First-principles data

Within DFT (PBEsol), a neutral arsenic interstitial in In5NAs4 [I-4] (30-atom host supercell, chemical potentials taken from the elemental phases) is found to have an E_form of 2.6 eV.

Within SCAN, Sc8Sn4S15N [I4/mmm] (remark: doubtful: the average over energy may be far from the value at the Fermi level itself, and can even change the other way) is found to have an average DOS within approximately ±0.4 eV of the Fermi level of 0.260 states/eV per atom.

A neutral oxygen interstitial defect in Ag14SnGe [Amm2] (32-atom supercell) was studied in hybrid DFT (HSE06), where its average DOS within approximately ±0.4 eV of the Fermi level equals 0.250 states/eV per atom.

Within hybrid DFT (HSE06), carbon incorporated on the phosphorus sublattice in Y8As4P3S [R-3m] (1 out of 6) is found to have a ΔE_sub of 3.6 eV.